Computed values

ZnCd2MgTe4 (P-42m) | PBEsol | elastic constant C13: 35.79 GPa | elastic constant C33: 53.30 GPa | elastic constant C44: 21.49 GPa | Poisson's ratio (Hill average): 0.338 | longitudinal speed of sound in a polycrystal: 3.438 km/s | transverse speed of sound in a polycrystal: 1.702 km/s
Mn2Fe4SiGe (P4/mmm) | r2SCAN (remark: doubtful: it relaxed to a cell whose proportions differ from the given one's by over 8%) | elastic constant C13: 131.8 GPa | elastic constant C33: 306.2 GPa | elastic constant C44: 101.2 GPa | largest spin moment on one atom: 3.038 μB | Poisson's ratio (Hill average): 0.309 | longitudinal speed of sound in a polycrystal: 5.677 km/s